We ran ωB97M-V//r2SCAN+rVV10 on the etch step (*O)2SiF(OH) + HCl(g) → (*O)SiClF(OH) + *OH (HCl breaking the Si-O back bond) on a-SiO2 with 4.1 OH/nm² (1.45 nm² cell, Si site starting with one 1.59 Å bond to F and 1.59, 1.61 and 1.63 Å bonds to O) (remark: not checked against measurements; one patch of a glass that a learned potential made; one site of one small amorphous model; the reference surface relaxed to a lower form; the surface is metastable, as it has a lower form) and found that its pre-reaction adsorption energy, negative for a bound state is -0.42 eV, its reaction energy referenced to the separated reactants is 0.31 eV and its ΔE_rxn (separated reactants → product, most favourable site found) is -0.08 eV.

When the reaction MoO2Cl2 → MoO2Cl* + Cl* (dissociative adsorption) on Ru(0001) with a 0.25 ML p(2×2) O overlayer in hcp hollow sites (periodic surface cell, 1.01 nm²) is calculated with rev-vdW-DF2//r2SCAN+rVV10 (remark: not checked against measurements; the path was followed in a higher electronic state), the adsorption energy prior to reaction, negative for binding is -1.98 eV.

When the etch step (*Ge)2(*GeCl)GeCl + NH3(g) → (*Ge)2(*GeCl)Ge(NH2) + HCl(g) (NH3 replacing Cl) on Cl-terminated Ge(100)-(2×1) (one Cl per dimer atom) (supercell cross-section 1.28 nm²) is calculated with HSE06-D3(BJ)//r2SCAN+rVV10 with a ωB97M-V cluster correction (remark: not checked against measurements), the pre-reaction adsorption energy (negative = favorable) is -0.37 eV, the reaction energy from separated reactants to separated products is 0.59 eV, the adsorbed product complex energy with respect to the isolated reactants is 0.42 eV and the desorption energy of the gas-phase product is 0.16 eV.

When the reaction AsH3(g) → AsH2* + H* (dissociative adsorption; AsH2 goes to the Si atom and H to the Ge atom) at the two atoms of one dimer (bare Si and bare Ge) on otherwise H-covered Si(001)-2×1 (2.36 nm² cell) is calculated with HSE06-D3(BJ)//r2SCAN+rVV10 (remark: not checked against measurements), the adsorption energy prior to reaction, negative for binding is -1.07 eV and the energy of reaction, from isolated reactants to product is -2.36 eV.

We ran HSE06-D3(BJ)//r2SCAN+rVV10 on the reaction Ga(CH3)3(g) → Ga(CH3)2* + CH3* (dissociative adsorption; Ga(CH3)2 goes to the N rest atom and CH3 to the Al adatom) at an adatom and the nearest rest atom (bare Al and bare N) on clean AlN(000-1)-2×2 with Al adatoms (1.00 nm² cell) (remark: not checked against measurements) and found that its adsorption energy prior to reaction, negative for binding is -3.23 eV and its energy of reaction, from isolated reactants to product is -3.88 eV.

We ran rev-vdW-DF2//r2SCAN+rVV10 on the reaction O-H* + Sn(NMe2)4 → O-Sn(NMe2)3* + HNMe2 (first ligand exchange) on hydroxylated m-HfO2(-111) (2.3 terminal OH nm⁻², 2.3 bridging OH nm⁻²) (periodic surface cell, 1.31 nm²) (remark: not checked against measurements) and found that its adsorption energy prior to reaction, negative for binding is -1.82 eV, its reaction energy from separated reactants to separated products is -1.97 eV, its energy of the separated products relative to the separated reactants, at the best site found is -2.56 eV, its product-complex energy relative to the separated reactants (products adsorbed, not yet desorbed) is -2.56 eV and its desorption energy of the gaseous product is 0.59 eV.

When the reaction AlCl3 → AlCl2* + Cl* (dissociative adsorption) on Rh(111) clean surface (periodic surface cell, 0.99 nm²) is calculated with RPBE//r2SCAN+rVV10 (remark: not checked against measurements; its electronic state is in doubt; r2SCAN+rVV10's magnetism here may be an artefact), the adsorption energy prior to reaction, negative for binding is -0.89 eV, the energy of reaction, from isolated reactants to product is -0.85 eV and the reaction energy ΔE, separated reactants → product, at the most favorable site found is -0.99 eV.

When the etch step H2O2(g) → H2O (near the surface, with no covalent bond to it) + O (on its neighbour Si and a further Si), with the surface's Si-Si parted (the first reaction of H2O2 near the Si-Si back bond of (*Si)2(*SiH)SiH) on Si(100)-(2×1):H with one H on each dimer atom (1.18 nm^2 surface supercell) is calculated with HSE06-D3(BJ)//r2SCAN+rVV10 (remark: not checked against measurements), the pre-reaction adsorption energy, negative for a bound state is -0.27 eV and the reaction energy referenced to the separated reactants is -4.81 eV.

When the reaction SiHCl3(g) → SiCl3* + H* (dissociative adsorption; SiCl3 goes to the Si atom and H to the C atom) at an atom of a step's edge and a top atom bonded to it (bare C and bare Si) on otherwise hydrogen-covered (0001) face of 4H-SiC with bilayer steps (periodic surface cell, 2.62 nm²) is calculated with ωB97M-V//r2SCAN+rVV10 (remark: not checked against measurements), the adsorption energy prior to reaction, negative for binding is -0.75 eV and the energy of reaction, from isolated reactants to product is -2.98 eV.

When the etch step (*N)2(*NH)Si(OH) + HF(g) → (*N)2SiF(OH)···*NH2 (HF adding across the Si-N back bond (to *NH)) on (0001) surface of β-Si3N4 terminated by NH2 (6.0 nm⁻²) and NH (6.0 nm⁻²) (supercell cross-section 1.50 nm²) is calculated with HSE06-D3(BJ)//r2SCAN+rVV10 with a ωB97M-V cluster correction (remark: not checked against measurements), the pre-reaction adsorption energy (negative = favorable) is -0.65 eV and the ΔE_rxn from isolated reactants to product is 0.47 eV.

We ran HSE06-D3(BJ)//r2SCAN+rVV10 on the reaction SiH2(g) + NH2* → NH(SiH3)* (insertion in a surface bond) at a surface Ga atom on GaN(0001) with co-adsorbed H on surrounding sites (0.75 ML H coverage, H on an adjacent Ga, 1.05 nm² surface cell) (remark: not checked against measurements; a structure isn't fully relaxed; the surface rearranged as it relaxed) and found that its adsorption energy prior to reaction, negative for binding is -4.12 eV and its energy of reaction, from isolated reactants to product is -3.38 eV.

When the reaction O-H* + RuCp2 → O-Ru(C5H5)* + CpH (first ligand exchange) on α-phase Al2O3(0001) surface after hydroxylation, with an areal density of bridging OH of 15.3 nm⁻² (periodic surface cell, 1.37 nm²) is calculated with RPBE//r2SCAN+rVV10 (remark: not checked against measurements), the adsorption energy prior to reaction, negative for binding is 0.26 eV, the reaction energy from separated reactants to separated products is 2.15 eV, the energy of the separated products relative to the separated reactants, at the best site found is 1.90 eV and the product-complex energy relative to the separated reactants (products adsorbed, not yet desorbed) is 3.93 eV.

We ran RPBE//r2SCAN+rVV10 on the etch step NF3(g) → F (on 1 Re) + NF2 (on 1 Re) (NF3 breaking its N-F bond) on clean Re(0001) surface (1.05 nm^2 surface supercell) (remark: not checked against measurements) and found that its pre-reaction adsorption energy, negative for a bound state is 0.24 eV and its reaction energy referenced to the separated reactants is -2.22 eV.

When the reaction AlCl3 → AlCl2* + Cl* (dissociative adsorption) on bare a-InGaZnO4 (slab area 1.16 nm² per cell) is calculated with rev-vdW-DF2//r2SCAN+rVV10 (remark: not checked against measurements; one patch of a glass that a learned potential made), the adsorption energy prior to reaction (negative values indicate binding) is -3.43 eV and the reaction energy ΔEr with respect to the isolated reactants is -3.65 eV.

We ran rev-vdW-DF2//r2SCAN+rVV10 on the etch step Br2(g) → Br (on 1 Mg) + Br (on 1 O) (Br2 breaking its Br-Br bond) on clean (100) facet of MgO (supercell cross-section 1.41 nm²) (remark: not checked against measurements) and found that its pre-reaction adsorption energy (negative = favorable) is -0.84 eV.

We ran HSE06-D3(BJ)//r2SCAN+rVV10 on the etch step CCl4(g) → CCl3 (near the surface, with no covalent bond to it) + Cl (on 1 Ti), where the CCl3 is held as a cation (CCl4 breaking its C-Cl bond) on clean anatase TiO2 (101) slab (1.16 nm^2 surface supercell) (remark: not checked against measurements) and found that its pre-reaction adsorption energy, negative for a bound state is -0.68 eV and its reaction energy referenced to the separated reactants is 0.60 eV.

We ran rev-vdW-DF2//r2SCAN+rVV10 on the reaction GeH4(g) + Cl* → H* + GeH3Cl(g) (exchange with a surface group; the two bonds swap partners) at a surface Si atom on Cl-covered Si0.75Ge0.25(001)-2×1, strained to the lattice of Si (−1.0%) (2.36 nm² cell) (remark: not checked against measurements; one random arrangement of the alloy) and found that its adsorption energy prior to reaction, negative for binding is -0.11 eV, its reaction energy from separated reactants to separated products is 0.24 eV, its product-complex energy relative to the separated reactants (products adsorbed, not yet desorbed) is 0.23 eV and its desorption energy of the gaseous product is 0.01 eV.

When the reaction CBr4(g) → CBr3* + Br* (dissociative adsorption; CBr3 goes to the As atom and Br to the Ga atom) at a threefold atom at the trench's edge and the dimer atom that it bears (bare Ga and bare As) on clean β2(2×4) reconstruction of GaAs(001) (periodic surface cell, 2.55 nm²) is calculated with ωB97M-V//r2SCAN+rVV10 (remark: not checked against measurements), the adsorption energy prior to reaction, negative for binding is -0.49 eV and the energy of reaction, from isolated reactants to product is -2.67 eV.

When the ligand transfer F* + TiCl4 → Cl* + TiFCl3, which hands Cl to the added Hf atom (originally bonded to 6 F) on (100) surface of HfF4 with one extra HfF4 unit (1.52 nm^2 surface supercell) is calculated with RPBE//r2SCAN+rVV10 (remark: not checked against measurements), the pre-reaction adsorption energy, negative for a bound state is 0.64 eV, the reaction energy from the separated reactants to the separated products is 0.10 eV, the final-state energy before desorption, relative to the separated reactants is 0.38 eV and the product desorption energy is -0.28 eV.

When the etch step (*NH)2(*O)Si(OH) + HCl(g) → (*NH)(*O)SiCl(OH) + *NH2 (HCl breaking the Si-N back bond) on NH2/OH/NH-terminated a-Si2N2O (1.7, 3.4 and 3.4 groups/nm², respectively) (at the Si atom initially bonded to two O (1.62, 1.66 Å) and two N (1.70, 1.73 Å), 1.73 Å bond cleaved, 1.18 nm² surface cell) is calculated with r2SCAN+rVV10 (remark: not checked against measurements; a proton is already shared or passed in the adsorbed state; one patch of a glass that a learned potential made; one site of one small amorphous model; the surface is metastable, as it has a lower form), the pre-reaction adsorption energy (negative = favorable) is -0.85 eV.

When the ligand transfer O* + Hacac → O-H* + acac*, which hands acac to a top Mo atom (originally bonded to 6 O) on bare α-MoO3(010) (1.29 nm² cell) is calculated with rev-vdW-DF2//r2SCAN+rVV10 (remark: not checked against measurements; the slab may be too thin), the pre-reaction adsorption energy, negative for a bound state is -0.32 eV, the reaction energy referenced to the separated reactants is 0.22 eV and the ΔE_rxn (separated reactants → product, most favourable site found) is 0.03 eV.